{"formula": "BiCu2F8", "sg": "I222", "xc": "r²SCAN+U", "Bader volume averaged over Bi sites [Å3]": 13.6, "Bader volume averaged over Cu sites [Å3]": 9.7, "Bader volume averaged over F sites [Å3]": 13.7}
{"formula": "TaNb(PO4)3", "sg": "R3c", "xc": "DFT (r2SCAN)", "Bader volume averaged over Ta sites [Å3]": 9.0, "Bader volume averaged over Nb sites [Å3]": 10.3, "Bader volume averaged over P sites [Å3]": 2.8, "Bader volume averaged over O sites [Å3]": 16.5}
{"formula": "La₂NiAu₃Sn₄", "sg": "No. 115", "xc": "DFT (r2SCAN)", "Bader volume averaged over La sites [Å3]": 24.1, "Bader volume averaged over Ni sites [Å3]": 17.4, "Bader volume averaged over Au sites [Å3]": 26.3, "Bader volume averaged over Sn sites [Å3]": 22.8}
{"formula": "La₂NiSnN", "sg": "No. 11", "xc": "DFT (r2SCAN)", "Bader volume averaged over La sites [Å3]": 22.9, "Bader volume averaged over Ni sites [Å3]": 17.8, "Bader volume averaged over Sn sites [Å3]": 36.0, "Bader volume averaged over N sites [Å3]": 15.0}